We ran r²SCAN on CaLa₂YRu (space group P4/mmm, no. 123) and found that its interband imaginary permittivity ε″ at 0.5 eV is 69, its interband imaginary permittivity ε″ at 0.75 eV is 43, its interband imaginary permittivity ε″ at 1 eV is 28, its interband imaginary permittivity ε″ at 1.25 eV is 26, its interband imaginary permittivity ε″ at 1.5 eV is 21 and its interband imaginary permittivity ε″ at 2 eV is 14. We ran r2SCAN+U+rVV10 on VCl2F (space group C2/m) and found that its 3d-projected electron count per V site in the occupied bands is 3.1, its occupied V 3d band centre relative to the VBM is -1.86 eV, its 3p-projected electron count per Cl site in the occupied bands is 5.4, its occupied Cl 3p band centre relative to the VBM is -2.52 eV, its 2p-projected electron count per F site in the occupied bands is 5.6 and its occupied F 2p band centre relative to the VBM is -5.26 eV. We ran r²SCAN on Re₃S₄Br (space group P2₁/c, no. 14) and found that its band-gap shift per unit pressure is -40.2 meV/GPa, its calculated volume deformation potential of the band gap aV is 0.60 eV, its calculated derivative of the smallest direct gap with respect to ln V is 0.47 eV and its B is 15.0 GPa. We ran r²SCAN on ZrCuZn (space group P6̄2m, no. 189) and found that its density of states at the Fermi level is 0.70 per eV per atom. When Al2SnO4 (space group Ama2) is calculated with r²SCAN, the B is 64.7 GPa. When Cu₃Au₂Si (space group Cm, no. 8) is calculated with r²SCAN, the modulus of elasticity in shear is 28.7 GPa, the modulus of elasticity in tension is 80.5 GPa, the Poisson's ratio is 0.40, the density is 12.1 g cm⁻³, the B is 136 GPa and the elastic anisotropy (universal index) is 4.1. When Be2Ge2AsP3 (space group C2) is calculated with r²SCAN, the bulk modulus K is 87 GPa. We ran r²SCAN on CaLa₂Au₃ (space group Cmmm, no. 65) and found that its modulus of elasticity in shear is 21.7 GPa, its modulus of elasticity in tension is 58.2 GPa, its Poisson's ratio is 0.34, its density is 9.71 g cm⁻³, its B is 61.7 GPa and its elastic anisotropy (universal index) is 0.09. We ran r²SCAN on Rh6AuGa5 (space group Cmmm) and found that its density of states at the Fermi level is 0.22 per eV per atom. When Y5RuZn4 (space group P4/mmm) is calculated with r²SCAN, the average Bader volume of Y is 16.9 Å3, the average Bader volume of Ru is 28.1 Å3 and the average Bader volume of Zn is 26.9 Å3. We ran r2SCAN+rVV10 on Ba2Au2BiAs (space group P-6m2) and found that its perceptual lightness L* is 74, its redness (a*) is -1, its b* (CIELAB color) is 6 and its C* is 7. When SrV₂O₂F₈ (space group C2/m, no. 12) is calculated with r2SCAN+rVV10 shifted to the HSE06 gap, the optical absorption edge at 1 μm⁻¹ (direct transitions only) is 5.33 eV, the calculated onset–gap separation (E_onset − E_gap) is 0.07 eV, the optical absorption edge at 10 μm⁻¹ (direct transitions only) is 6.32 eV, the direct contribution to the absorption coefficient at 589 nm is 0.00 per μm and the ideal solar cell efficiency η (thickness L = 0.5 μm, direct absorption) is 0.0 %. When BaPt₃Ga₄ (space group P4/mmm, no. 123) is calculated with r²SCAN, the density of states at the Fermi level is 0.43 per eV per atom. When KPrF₄ (space group Pnma, no. 62) is calculated with r2SCAN shifted to the HSE06 gap (remark: 4f levels left out), the optical absorption edge at 1 μm⁻¹ (direct transitions only) is 9.49 eV, the calculated onset–gap separation (E_onset − E_gap) is 0.07 eV, the optical absorption edge at 10 μm⁻¹ (direct transitions only) is 9.96 eV, the direct contribution to the absorption coefficient at 589 nm is 0.00 per μm and the ideal solar cell efficiency η (thickness L = 0.5 μm, direct absorption) is 0.0 %. When TaCrNi₆ (space group Pmm2, no. 25) is calculated with r²SCAN, the magnetic moment per atom is 0.00 μB per atom. When LaRh₃SnB (space group Cmcm, no. 63) is calculated with r²SCAN, the volume is 18.5 Å³/atom. We ran r²SCAN on YMgPtZn (space group F4̄3m, no. 216) and found that its average Bader volume of Y is 14.7 Å3, its average Bader volume of Mg is 6.3 Å3, its average Bader volume of Pt is 33.0 Å3 and its average Bader volume of Zn is 22.3 Å3. When La₁₄ScSn (space group P4/mmm, no. 123) is calculated with r²SCAN, the 5d-projected electron count per La site in the occupied bands is 2.3, the EF-referenced center of mass of the occupied La 5d partial DOS is -0.94 eV, the 4f-projected electron count per La site in the occupied bands is 0.1, the EF-referenced center of mass of the occupied La 4f partial DOS is -0.62 eV, the 3d-projected electron count per Sc site in the occupied bands is 1.5 and the EF-referenced center of mass of the occupied Sc 3d partial DOS is -0.67 eV. When Y₂Rh₃PtGa₄ (space group P4̄m2, no. 115) is calculated with r²SCAN, the interband imaginary permittivity ε″ at 3 eV is 11 and the interband imaginary permittivity ε″ at 5 eV is 6.1. When Na₃Cr(AsO₄)(CO₃) (space group P2₁/m, no. 11) is calculated with r2SCAN+U, the energy above the convex hull is 76 meV atom⁻¹ and the density is 3.29 g cm⁻³. We ran r2SCAN+U on Cu2CoTi3(PO4)6 (space group P1) and found that its calculated smallest direct gap is 0.18 eV. When Rb₂HgAuCl₆ (space group C2/m, no. 12) is calculated with r2SCAN+rVV10, the ΔHf is -1.33 eV per atom. When Na₄Ru(NO₂)₆·H₂O (space group C2/c, no. 15) is calculated with r2SCAN shifted to the HSE06 gap, the optical absorption edge at 1 μm⁻¹ (direct transitions only) is 3.95 eV, the calculated onset–gap separation (E_onset − E_gap) is 0.04 eV, the optical absorption edge at 10 μm⁻¹ (direct transitions only) is 4.04 eV, the direct contribution to the absorption coefficient at 589 nm is 0.00 per μm and the ideal solar cell efficiency η (thickness L = 0.5 μm, direct absorption) is 0.1 %. When CaIrPdSn₂ (space group P4/nmm, no. 129) is calculated with r²SCAN, the volume is 22.1 Å³/atom.